CrTaN₂ (space group R-3m, No. 166)
functional: PET-OMat-S (machine-learned potential)
wavenumber of the lowest-lying optical phonon at the Brillouin zone centre (negative if imaginary): -209.8 cm^-1

CsNa₂CuS₂ (space group P4mm, No. 99)
functional: PET-MAD-S 1.6+D3(BJ) (machine-learned potential)
wavenumber of the lowest-lying optical phonon at the Brillouin zone centre (negative if imaginary): -56.88 cm^-1

In₂AlBi₃ (space group P3m1, No. 156)
functional: SevenNet-0 (machine-learned potential)
wavenumber of the lowest-lying optical phonon at the Brillouin zone centre (negative if imaginary): 27.01 cm^-1

Li₂AgAl (space group Fm-3m, No. 225)
functional: DFT (PBEsol)
wavenumber of the lowest-lying optical phonon at the Brillouin zone centre (negative if imaginary): 138.1 cm^-1

Sc₂GaAl₃N₆ (space group Cm, No. 8)
functional: PET-OMAD-S+D3(BJ) (machine-learned potential)
wavenumber of the lowest-lying optical phonon at the Brillouin zone centre (negative if imaginary): 175.3 cm^-1

InGaAlAs₃ (space group P3m1, No. 156), +1.5% strain along [11-20], no Poisson relaxation
functional: GFN1-xTB (tight binding)
wavenumber of the lowest-lying optical phonon at the Brillouin zone centre (negative if imaginary): 17.75 cm^-1

ScY₂InO₆ (space group R3, No. 146)
functional: MACE-MPA-0 (machine-learned potential)
wavenumber of the lowest-lying optical phonon at the Brillouin zone centre (negative if imaginary): 141.8 cm^-1

SnS₂, atomically thin sheet
functional: PET-OMAD-S (machine-learned potential)
wavenumber of the lowest-lying optical phonon at the Brillouin zone centre (negative if imaginary): 192.2 cm^-1

HfZrTiN₃ (space group P3m1, No. 156)
functional: PET-MAD-S 1.6 (machine-learned potential)
wavenumber of the lowest-lying optical phonon at the Brillouin zone centre (negative if imaginary): 115.4 cm^-1

TiNb₇N₈ (space group Pmmm, No. 47)
functional: PET-OMAD-S (machine-learned potential)
wavenumber of the lowest-lying optical phonon at the Brillouin zone centre (negative if imaginary): -272.5 cm^-1

ZrNb2RuSi4 (space group Pm)
functional: PET-OMAD-S (machine-learned potential)
wavenumber of the lowest-lying optical phonon at the Brillouin zone centre (negative if imaginary): 127.1 cm^-1

IrAl₂ (space group I4/mmm, No. 139)
functional: DFT-LDA
wavenumber of the lowest-lying optical phonon at the Brillouin zone centre (negative if imaginary): 207.2 cm^-1

wurtzite InAs (space group P63mc), -4.5% biaxial strain in the (0001) plane, other dimensions held
functional: DFT (PBE)
wavenumber of the lowest-lying optical phonon at the Brillouin zone centre (negative if imaginary): 33.89 cm^-1

ZnO, applied [0001]–[11-20] shear of +5.4%
functional: DFT (PBE)
wavenumber of the lowest-lying optical phonon at the Brillouin zone centre (negative if imaginary): 90.38 cm^-1

ZrPN3 (space group Amm2)
functional: DFT (PBEsol)
wavenumber of the lowest-lying optical phonon at the Brillouin zone centre (negative if imaginary): 66.15 cm^-1

HfZr₂WC₄ (space group Cm, No. 8)
functional: PET-OMAD-S (machine-learned potential)
wavenumber of the lowest-lying optical phonon at the Brillouin zone centre (negative if imaginary): 107.1 cm^-1